Computed values

orthorhombic Al2 In1 Sb4 Sc1 (Pmm2) by GGA-PBEsol → average electron effective mass 0.58 m_e
rhombohedral Cr1 Lu1 O3 (R3̄c) by GGA-PBE → average electron effective mass 1.09 m_e
triclinic In2 O5 P1 (P1̄) by GGA-PBE → average electron effective mass 0.59 m_e
rhombohedral Al₄C₃ (R3̄m), ε_biax = +2.4% in the (112̄0) plane by GGA-PBE (remark: doubtful) → average electron effective mass 0.35 m_e
orthorhombic Ge1 O8 Si2 Ti1 (Immm), ε_biax = -2% in the (100) plane by LDA → average electron effective mass 1.04 m_e
Al2TaVO8 (Cm) by GGA-PBE (remark: doubtful) → average electron effective mass 3.31 m_e
rhombohedral I2 Na1 O8 Rb1 (R3̄m) by GGA-PBE → average electron effective mass 0.61 m_e
rhombohedral Mg1 O6 Sn2 Zn1 (R3) by PW91 → average electron effective mass 0.25 m_e
NaMnAs (P4/nmm), +2.4% biaxial strain in the (110) plane, other dimensions held by GGA-PBE (remark: doubtful) → average electron effective mass 1.76 m_e
orthorhombic Ge1 Li8 O8 Si1 (Amm2), uniaxial ε_[010] = +1%, ε⊥ = 0 by GGA-PBE → average electron effective mass 0.65 m_e
trigonal ordered Sc₀.₅In₀.₅N (P3m1) by PW91 → average electron effective mass 0.21 m_e
InGa2Al3N6 (P3m1) by r²SCAN → average electron effective mass 0.27 m_e
trigonal Cd2 Hg1 S4 Zn1 (P3m1), +1.6% biaxial strain parallel to (0001), zero out-of-plane strain by PBE+D3(BJ) → average electron effective mass 0.09 m_e
rhombohedral In2 N5 Sc2 Y1 (R3m), ε_biax = +3% in the (0001) plane by GGA-PBEsol → average electron effective mass 0.61 m_e
SrBiO2I (Cmcm), -0.5% uniaxial strain along [100] by PBEsol+D3 → average electron effective mass 0.52 m_e
CsRb3Se6 (Cm) by GGA-PBEsol → average electron effective mass 0.51 m_e
hexagonal Ge3 Hf3 N8 (P6̄) by GGA-PBEsol → average electron effective mass 0.33 m_e
trigonal Pb1 Se2 Zn1 (P3m1), at p = 2 GPa by GGA-PBE → average electron effective mass 0.35 m_e
rhombohedral C5 Pb1 Si4 (R3m), +2.4% biaxial strain parallel to (0001), zero out-of-plane strain by GFN1-xTB (tight binding) → average electron effective mass 0.44 m_e
brannerite-type CdV₂O₆ by revPBE (remark: doubtful) → average electron effective mass 1.73 m_e
tetragonal Al1 As4 Ga1 In2 (P4̄2m), +0.8% strain applied along the [001] axis by r²SCAN → average electron effective mass 0.05 m_e
scheelite-type ThGeO₄ by GGA-PBEsol → average electron effective mass 0.57 m_e
ZrSi5N8 (I-4) by GGA-PBE → average electron effective mass 1.03 m_e
novgorodovaite (CaCH₂O₃Cl), ε_biax = +1% in the (001) plane by LDA (remark: doubtful) → average electron effective mass 3.34 m_e